{"compound": "Mn3PdO8 (manganese palladium oxide)", "space_group": "R-3m", "system": "temperature: 300 K", "method": "r²SCAN+U+rVV10", "frequency below which phonons contribute 50% of κL in 100 nm grains [cm⁻¹]": 146, "frequency below which phonons contribute 90% of κL in 100 nm grains [cm⁻¹]": 295}
{"compound": "Li2BaMnV2O8", "space_group": "P-3", "system": "temperature: 300 K", "method": "r²SCAN+U", "frequency below which phonons contribute 50% of κL in 100 nm grains [cm⁻¹]": 72, "frequency below which phonons contribute 90% of κL in 100 nm grains [cm⁻¹]": 312}
{"compound": "cadmium metagermanate ilmenite", "space_group": "R-3", "system": "temperature: 600 K", "method": "r²SCAN", "frequency below which phonons contribute 50% of κL in 100 nm grains [cm⁻¹]": 78, "frequency below which phonons contribute 90% of κL in 100 nm grains [cm⁻¹]": 266}
{"compound": "NiIrSbO6", "space_group": "P4_2nm", "system": "temperature: 300 K", "method": "r²SCAN+U", "frequency below which phonons contribute 50% of κL in 100 nm grains [cm⁻¹]": 105, "frequency below which phonons contribute 90% of κL in 100 nm grains [cm⁻¹]": 220}
{"compound": "La2Pd2O5 (lanthanum palladium oxide)", "space_group": "P4_2/m", "system": "temperature: 600 K", "method": "r²SCAN", "frequency below which phonons contribute 50% of κL in 100 nm grains [cm⁻¹]": 70, "frequency below which phonons contribute 90% of κL in 100 nm grains [cm⁻¹]": 203}
{"compound": "lead(II,IV) oxide (Pb3O4)", "space_group": "P4_2/mbc", "system": "temperature: 300 K", "method": "r²SCAN", "frequency below which phonons contribute 50% of κL in 100 nm grains [cm⁻¹]": 39, "frequency below which phonons contribute 90% of κL in 100 nm grains [cm⁻¹]": 285}
{"compound": "Er3CuGeS7", "space_group": "P6_3", "system": "temperature: 300 K", "method": "r²SCAN", "frequency below which phonons contribute 50% of κL in 100 nm grains [cm⁻¹]": 43, "frequency below which phonons contribute 90% of κL in 100 nm grains [cm⁻¹]": 93}
{"compound": "GeP2Se6", "space_group": "R3", "system": "temperature: 600 K", "method": "r²SCAN+rVV10", "frequency below which phonons contribute 50% of κL in 100 nm grains [cm⁻¹]": 39, "frequency below which phonons contribute 90% of κL in 100 nm grains [cm⁻¹]": 70}